Calculated properties

Crystal & Space group & System & Theory & Remark & Result \\
\hline
pair of neutral Zn and Tc atoms in vacuum & - & lowest electronic state found, head-on collision, vs. center-of-mass energy & scalar-relativistic r2SCAN & not checked against measurements; r2SCAN's free Tc atom has a configuration that isn't the lowest in CCSD(T) & apsis of the collision at 1 eV 2.001 Å; apsis of the collision at 3 eV 1.823 Å; apsis of the collision at 10 eV 1.585 Å; apsis of the collision at 30 eV 1.340 Å; apsis of the collision at 100 eV 1.063 Å \\
pristine TiN (100) facet & - & surface N atom (bonded to 5 Ti, and to Al of the adsorbate; 0.1 Å above the adsorbate-free surface's top heavy atom) beside intact adsorbed AlMe3, surface coverage 0.86 nm⁻² & r2SCAN ΔSCF on r2SCAN+rVV10 geometries & its lab check passed, but had no case like this & N 1s core-electron binding energy (CEBE) from EF on a scale anchored to one measured line 397.15 eV; ΔEB(N 1s) relative to the substrate line -0.07 eV; N 1s core-level shift excluding final-state screening, relative to the same line of the substrate -0.17 eV; final-state (screening) contribution to the N 1s binding energy shift from the substrate line 0.10 eV \\
Cu_2 adsorbed on Si(100)-(2×1) with every dimer terminated as NH2–Si–Si–H and all NH2 ends on the same side of the row & - & unreacted adsorbed state & rev-vdW-DF2 & the same calculation in r2SCAN+rVV10 missed its lab check; may include a change of the surface itself; an atom lies within the surface; a much lower form may have been missed; rests on an intact structure that is metastable against reacting with the surface; the heaped form may be barely stable, or a saddle & energy of the heaped or upright form less the flat-lying form 1.08 eV \\
MoP & P-6m2 & H trapped at a vacancy of Mo & RPBE on rescaled r2SCAN geometries & not checked against measurements & log₁₀ cv for 50% H trapping at 100 °C (cv in vacancies per host atom) -7.6; log₁₀ cv for 50% H trapping at 400 °C (cv in vacancies per host atom) -4.6; log₁₀ cv for 50% H trapping at 800 °C (cv in vacancies per host atom) -3.2 \\
a-InGaZnO4 (cooling rate 3 K/ps) & - & O atom (bonded to 2 In, 1 Ga and 1 Zn; 2.53 Å from the defect) at interstitial H (charge -1; as H on metal; nearest metals Zn at 1.8 Å, In at 1.9 Å, Zn at 2.5 Å, In at 3.4 Å and Zn at 3.5 Å) & LAK on r2SCAN geometries & such values missed their lab check; a learned potential made the glass; usually not the lowest form at this charge; includes a lasting rearrangement of the glass & ¹⁷O quadrupolar coupling constant C_Q 2.41 MHz \\
sphalerite-structure GaN:(Ca,Zr) with 12.5 at.% Ca and 12.5 at.% Zr relative to all cations & - & unstressed, disorder represented by a single Ga36Ca6Zr6N48 quasirandom cell & r2SCAN+rVV10 & - & ECN of Ga 3.9; mean bond length at Ga sites 1.962 Å; ECN of Zr 4.0; mean bond length at Zr sites 2.060 Å; ECN of Ca 4.0; mean bond length at Ca sites 2.267 Å \\
adsorbed HfCl4 on β-Si3N4(0001) with surface densities of 6.0 nm⁻² OH and 6.0 nm⁻² NH & - & coverage 0.67 × 10¹⁴ cm⁻², molecular state & ωB97M-V//r2SCAN+rVV10 & not checked against measurements; the surface is metastable, as it has a lower form; a bond of the surface opens & adsorption energy, negative when adsorption is favourable -1.57 eV \\
4H-SiC(0001) surface with each topmost Si atom terminated by one H & - & band of the Si-H stretch of SiH bonded to three C (5 modes per cell) at the reacting site before the step Si-H* + MoO2Cl2 → Si-MoO2Cl* + HCl, cell area 1.0 nm² & r2SCAN+rVV10 & - & mean length of the bonds involved in the stretch 1.490 Å; bond-projected interatomic force constant in Cartesian coordinates 15.8 eV/Å² \\
aqueous equilibrium [Ce(H2O)9]⁴⁺ + F⁻ ⇌ [CeF(H2O)7]³⁺ + 2 H2O & - & - & PBE0-D3(BJ)/SMD//B3LYP-D4 with 12 explicit outer waters & the same calculation in ωB97M-V/SMD missed its lab check; the method's mean absolute error on like measurements is 2.2 log units & log10 of the association constant at 25 °C 9.2 \\
gas-phase reaction AlHF2 → AlHF + F & - & - & rev-vdW-DF2//PBE0-D3(BJ) & not checked against measurements & molar reaction enthalpy at 298 K 659.7 kJ mol⁻¹ \\
Ta2C & P-3m1, no. 164 & Co substituting for C (Co_C) & DFT (r2SCAN) & not checked against measurements & defect formation energy of dissolved Co, carbon chemical potential from diamond, Co from its bulk 6.08 eV \\
isolated MgO(110) slab of 10 cation planes built from the B1 (Fm-3m) phase & - & (2×2) cell, 5 H2O(ads)/50 Å² on each side & PBEsol on r2SCAN+rVV10 geometries & the same calculation in r2SCAN+rVV10 missed its lab check & surface energy γ (mean of both faces, relative to the crystal and free H2O at 0 K) -0.61 J m⁻²; reaction energy per H2O taken up by the bare film (negative if exothermic) -1.839 eV \\
ZrCl4 precursor or reactant on an unpassivated β-Mo2N(001) surface & - & coverage 0.69 × 10¹⁴ cm⁻², molecular state & rev-vdW-DF2 & the surface is metastable, as it has a lower form & shortest bond length between an Zr atom of the adsorbate and an Mo atom of the surface 2.96 Å \\
monoclinic (P21/c) Hf0.5Zr0.5O2 with Ge on 6.25% of the cation sites & - & stress-free, one quasi-random Hf15Zr15Ge2O64 cell & DFT (r2SCAN) & not checked against measurements & average high-frequency dielectric constant ε∞ 4.67 \\
HfF4(100) & - & reaction Hf* + 4 F* + 4 SiI4(g) → Hf vacancy + HfI4(g) + 4 SiFI3(g) at a top Hf atom (originally bonded to 6 F), 1.52 nm² surface cell & ωB97M-V//r2SCAN+rVV10 & r2SCAN+rVV10 missed its lab check on which materials etch & net reaction energy per atom removed 2.75 eV \\
B20 CoSi & P213 & - & rev-vdW-DF2 & - & nearest-neighbour Co-Co distance 2.718 Å; shortest Co-Si interatomic distance 2.313 Å; nearest-neighbour Si-Si distance 2.736 Å \\
Al(CH3CH(CH2)CH3)3I → Al(CH3CH(CH2)CH3)3 + I (all species adsorbed, Al3Ta(110), Al termination) & - & - & harmonic transition-state theory on RPBE//rev-vdW-DF2 & only an estimate, as no saddle converged & log10 kf(200 °C) in s⁻¹ 10.4; log10 kf(300 °C) in s⁻¹ 10.8; log10 kf(400 °C) in s⁻¹ 11.2; base-10 logarithm of the per-site reverse rate constant in s⁻¹ at 300 °C and unit coverages 13.1 \\
the reaction NH2N* → NHN* + H* on Cu(111) & - & - & optB88-vdW//rev-vdW-DF2 & the same calculation in rev-vdW-DF2 missed its lab check & activation energy from the adsorbed reactant 1.33 eV \\
bond scission in a free Mo(NH2)4 molecule to form Mo(NH2)3 and NH2 & - & - & PBE0-D3(BJ)//ωB97X-D3(BJ) & not checked against measurements & ΔE_diss(0 K) 2.84 eV \\
O-deficient site (V_O) with added F close to the a-HfO2/a-InGa3Zn2O8 interface & - & at a depth of 2.5 Å in amorphous InGa3Zn2O8 from interface 1 & hybrid DFT (HSE06) & one site in one model; includes a wider rearrangement of the stack; a lower structure may be missing; not checked against measurements & detachment energy of fluorine as a free atom when the Fermi level lies at the valence band edge of amorphous InGa3Zn2O8 2.14 eV; Eb(F) at EF = midgap of a-InGa3Zn2O8 (vs. free F atom, Eb > 0 means bound) 3.57 eV \\
hydroxylated wurtzite ZnO(0001) (5.6 bridging OH nm⁻²) & - & reaction O-GaEt2* + H2O → O-GaEt(OH)* + C2H6 (co-reactant's ligand exchange; following O-H* + GaEt3 → O-GaEt2* + C2H6; the grafted Ga is bonded to one O and one OH of the surface), 1.08 nm² surface cell & rev-vdW-DF2//r2SCAN+rVV10 & not checked against measurements; the polar slab has an unscreened field & adsorption energy of the reactant before it reacts (negative values mean binding) -1.31 eV; energy change on going from the separated reactants to the separated products -1.06 eV; E(separated products, best site found) − E(separated reactants) -1.18 eV; product-complex energy relative to the separated reactants (products adsorbed, not yet desorbed) -1.28 eV; desorption energy of the gaseous product 0.23 eV \\
Rh on Ni(110) in pseudomorphic registry & - & - & r2SCAN+rVV10 & this method missed its lab check on wetting & ΔEf (ML 1) per atom vs. unstrained bulk metal, negative for wetting 0.14 eV; incremental formation energy per atom of layer 2 vs. unstrained bulk metal 0.48 eV; incremental formation energy per atom of layer 3 vs. unstrained bulk metal 0.33 eV; change in surface energy on adding the first monolayer, relative to the bulk metal 0.27 J m⁻²; per-atom atomization energy of the first adsorbed monolayer, to free atoms and the bare substrate 5.64 eV; first-monolayer subsurface energy relative to the surface overlayer, per atom (negative if burial is favoured) -0.05 eV \\
amorphous In-Zn oxide (In:Zn = 5:1) & - & In atom (bonded to 6 O at 2.13 to 2.34 Å), defect-free, quenched sample 2 & r2SCAN with semicore states & such values missed their lab check, which had only other elements; a learned potential made the glass & ¹¹⁵In nuclear quadrupole coupling constant (C_Q) -109 MHz \\
methylated amorphous SiO2 with 2.8 Si-CH3/nm² and 1.4 OH/nm² (model of SiOCH) & - & reaction FC6H4NH2 → C6H5FN* + H* (by N-H scission, opening one of the surface's Si-O bonds), in-plane cell area 1.45 nm², pressure of the gas 10 Pa & transition-state theory on rev-vdW-DF2//r2SCAN+rVV10 & this method missed its lab check on sticking probabilities; one patch of a glass that a learned potential made; the slab may have a lower form & Arrhenius activation energy for reaction from the adsorbed state (250 °C) 1.44 eV; base-10 logarithm of the unimolecular rate constant from the adsorbed state in s⁻¹ at 250 °C -1.6; common logarithm of the rate coefficient for the reverse process (per second) at 250 °C 4.0; log10 of the forward rate per site in s⁻¹ at 250 °C, ignoring the reverse reaction -7.3 \\